{"formula": "CF2 on dehydrated amorphous SiO2 with strained, exposed Si and 1.4 free OH/nm²", "case": "coverage 0.69 per nm², intact", "xc": "r2SCAN+rVV10", "remark": "one small patch, and a learned potential made the glass; the surface is metastable, as it has a lower form; at best metastable, as a reacted form is lower in r2SCAN+rVV10", "shortest nonbonded distance from adsorbate C to surface H [Å]": 1.98, "largest change in C-F bond length on adsorption [Å]": -0.014}
{"formula": "cyclohexene adsorbed on hydroxylated α-Al2O3(0001), with 15.3 bridging OH per nm²", "case": "coverage 0.73 per nm², intact", "xc": "r2SCAN+rVV10", "shortest nonbonded distance from adsorbate C to surface H [Å]": 2.40}
{"formula": "hexafluoroacetylacetone (enol) adsorbed on Si(111), with one H on each top Si atom", "case": "coverage 0.87 per nm², intact", "xc": "r2SCAN+rVV10", "remark": "at best metastable, as a reacted form is lower in r2SCAN+rVV10", "shortest nonbonded distance from adsorbate C to surface H [Å]": 2.53}
{"formula": "aniline adsorbed on TiN(111), with a full layer of NH in the places of the next N", "case": "coverage 1.08 per nm², intact", "xc": "r2SCAN+rVV10", "remark": "an idealized termination", "shortest nonbonded distance from adsorbate C to surface H [Å]": 2.57}